First-principles data

crystal & space group & lab value & method & remark & formation energy [eV/atom] \\
\hline
RuPt2Au & R-3m & - & SOGGA & doubtful: it includes the strain energy of another functional's geometry & 0.07 \\
rhombohedral AgHg3O6Sb & R-3c & - & WC & doubtful: it includes the strain energy of another functional's geometry & -0.68 \\
orthorhombic AgInSe2 & Pna2_1 & AgInSe2 (I-42d): formation enthalpy -241.8 kJ/mol & PBEsol & - & -0.37 \\
monoclinic Ga3GeTa4V4 & P2/m & - & r2SCAN & - & -0.29 \\
tetragonal Cu2IrNi & P4mm & - & r2SCAN & - & 0.08 \\
tetragonal Ba5GaMg4 & P4/mmm & - & HSE06 & doubtful: it includes the strain energy of another functional's geometry & -0.12 \\
orthorhombic O2PdRa & Cmcm & - & HSE06 & - & -1.61 \\
monoclinic Ge2PtSe2Te2 & C2/m & - & r2SCAN+D3(BJ) & - & -0.28 \\